When Sr₂Hf₃O₈ in C2/m is calculated with PBEsol (remark: without LO-TO splitting), the highest phonon wavenumber at q = 0 (without LO–TO splitting) is 649 cm-1.
We ran PET-OMat-S (machine-learned potential) on CaPtNiSi2 in I-4m2 (remark: without LO-TO splitting) and found that its highest phonon wavenumber at q = 0 (without LO–TO splitting) is 385 cm-1.
When NiCu₂Sn₄ in C2/m (under uniaxial strain of -1% in the [001] direction) is calculated with PBEsol (remark: without LO-TO splitting), the highest phonon wavenumber at q = 0 (without LO–TO splitting) is 236 cm-1.
When MgRuO₄ in Pnc2 (under biaxial strain of -0.8% in the (001) plane) is calculated with PBEsol (remark: without LO-TO splitting), the highest phonon wavenumber at q = 0 (without LO–TO splitting) is 725 cm-1.
We ran LDA on Sc3As2S in P-3m1 (remark: without LO-TO splitting) and found that its highest phonon wavenumber at q = 0 (without LO–TO splitting) is 319 cm-1.
We ran r²SCAN on InGa4PAs4 in R3m (+0.75% biaxial strain in the (0001) plane) (remark: without LO-TO splitting) and found that its highest phonon wavenumber at q = 0 (without LO–TO splitting) is 360 cm-1.
We ran PET-MAD-S 1.6 (machine-learned potential) on NbSiC in P4/nmm (remark: without LO-TO splitting) and found that its highest phonon wavenumber at q = 0 (without LO–TO splitting) is 813 cm-1.
We ran PET-OMat-S (machine-learned potential) on Hf₃SnO₈ in P4̄3m (remark: without LO-TO splitting) and found that its highest phonon wavenumber at q = 0 (without LO–TO splitting) is 698 cm-1.
We ran rVV10 on ordered Ta₀.₅Nb₁.₅Se in P4mm (under biaxial strain of +1.5% in the (001) plane) (remark: without LO-TO splitting) and found that its highest phonon wavenumber at q = 0 (without LO–TO splitting) is 244 cm-1.
When MgFeNi2C in P4/mmm is calculated with PBEsol (remark: without LO-TO splitting), the highest phonon wavenumber at q = 0 (without LO–TO splitting) is 619 cm-1.
When CsZn₂BO₃Cl₂ in R32 (-1.5% (0001) biaxial strain, out-of-plane dimension fixed) is calculated with PBEsol (remark: without LO-TO splitting), the highest phonon wavenumber at q = 0 (without LO–TO splitting) is 1274 cm-1.
We ran HSE06 on Sr₃BeN₂O in P4/mmm (remark: without LO-TO splitting) and found that its highest phonon wavenumber at q = 0 (without LO–TO splitting) is 1235 cm-1.
We ran MACE-MPA-0 (machine-learned potential) on Cu2ZnGeTe4 in I-4 (-1% biaxial strain in the (001) plane) (remark: without LO-TO splitting) and found that its highest phonon wavenumber at q = 0 (without LO–TO splitting) is 190 cm-1.
When Sr5MgO6 in C2/m (+2% biaxial strain in the (100) plane) is calculated with r²SCAN (remark: without LO-TO splitting), the highest phonon wavenumber at q = 0 (without LO–TO splitting) is 451 cm-1.
When NaBiZr2O6 in R3 is calculated with PBEsol (remark: without LO-TO splitting), the highest phonon wavenumber at q = 0 (without LO–TO splitting) is 762 cm-1.
We ran r2SCAN+D3(BJ) on HfPtS₄ in P3̄m1 (remark: without LO-TO splitting) and found that its highest phonon wavenumber at q = 0 (without LO–TO splitting) is 343 cm-1.
We ran PBEsol on Ca₂Co₃Au in R3̄m (under biaxial strain of +1% in the (101̄0) plane) (remark: without LO-TO splitting) and found that its highest phonon wavenumber at q = 0 (without LO–TO splitting) is 242 cm-1.
When BeHg₃Se₂Te₂ in Pmm2 is calculated with PBEsol (remark: without LO-TO splitting), the highest phonon wavenumber at q = 0 (without LO–TO splitting) is 425 cm-1.
We ran r²SCAN on AlInGaBAs4 in Pm (remark: without LO-TO splitting) and found that its highest phonon wavenumber at q = 0 (without LO–TO splitting) is 566 cm-1.
We ran r²SCAN on LaCuSnS₃ in P2₁/m (remark: doubtful: it relaxed to a cell whose proportions differ from the given one's by over 8%; without LO-TO splitting) and found that its highest phonon wavenumber at q = 0 (without LO–TO splitting) is 301 cm-1.
When LaAg₄Al₂ in I4/mmm is calculated with PBEsol (remark: without LO-TO splitting), the highest phonon wavenumber at q = 0 (without LO–TO splitting) is 354 cm-1.
We ran PBEsol on Be₂CdZn₂S₅ in R3m (at 4 GPa) (remark: without LO-TO splitting) and found that its highest phonon wavenumber at q = 0 (without LO–TO splitting) is 650 cm-1.
We ran PET-OMat-S (machine-learned potential) on R-Nb₂O₅ (under uniaxial strain of -1% in the [001] direction) (remark: without LO-TO splitting) and found that its highest phonon wavenumber at q = 0 (without LO–TO splitting) is 786 cm-1. When unstrained Nb2O5 (N, C2/m) is measured, the highest zone-centre phonon is 995 cm⁻¹ (298 K).
When Fr₂TlInI₆ in Fm3̄m (at the lattice parameters of Fr₂TlInBr₆) is calculated with r²SCAN (remark: without LO-TO splitting), the highest phonon wavenumber at q = 0 (without LO–TO splitting) is 176 cm-1.